Computed values

monoclinic Pb4SSe4Sn (010) surface in C2/m, monoclinic, 8.5 Å thick film / HSE06 hybrid DFT / ionization energy 4.72 eV
tetragonal CuMg6Zn (100) surface in I4/mmm, tetragonal, 8.8 Å thick film / r2SCAN meta-GGA / computed band-gap energy 0.00 eV
BaCa2Mg in C2/m, Y substituting for Ba, 1 in 8 / HSEsol / density of electronic states g(E) within roughly 0.4 eV on either side of the Fermi level 0.888 states/eV per atom
AuNi, (001)-oriented film, t ≈ 14 Å, outermost Au atoms replaced with Cu / MS0 / computed band-gap energy 0.00 eV
monoclinic ordered In0.375Ga0.625As in Pm, monoclinic, neutral gallium-on-indium antisite (site 3 of 3), relative to the pure elements, supercell of 32 atoms / r2SCAN+rVV10 / formation energy E_f -0.11 eV
Fe5Pd7 in C2/m, (100) surface, 13.2 Å film / DFT-LDA / work function 4.48 eV
orthorhombic ordered Cs0.5K0.5PtO2 (010) surface in Amm2, orthorhombic, 10.2 Å thick film / r2SCAN meta-GGA / computed band-gap energy 0.00 eV
Ca3IrIn3Ge2 in P-62m, (10-10) surface, 19.0 Å film / r2SCAN meta-GGA / density of electronic states g(E) within roughly 0.2 eV on either side of the Fermi level 0.579 states/eV per atom
C6Hf5Ta, (010)-oriented film, film thickness ~15 Å, {110}-oriented with respect to the parent cubic axes, B in place of the outermost C / DFT (PBEsol) / density of electronic states g(E) within roughly 0.2 eV on either side of the Fermi level 0.324 states/eV per atom
rhombohedral ordered Cd0.6Zn0.4S0.4Te0.6 in R3m, rhombohedral / DFT (PBEsol) / lowest ω_opt(Γ) (< 0 if imaginary) 21.40 cm^-1
cubic AlCo2Fe in Fm-3m, cubic, silver substituting for cobalt, doped with 25% silver / r2SCAN meta-GGA / density of electronic states g(E) within roughly 0.4 eV on either side of the Fermi level 0.391 states/eV per atom / spin polarisation of the electronic states near the Fermi level -26.64 % / net spin magnetization integrated over the cell 10.64 μB / maximum atom-resolved spin moment 3.119 μB
cubic BiGaZn in F-43m, cubic / DFT (PBEsol) / lowest ω_opt(Γ) (< 0 if imaginary) 87.21 cm^-1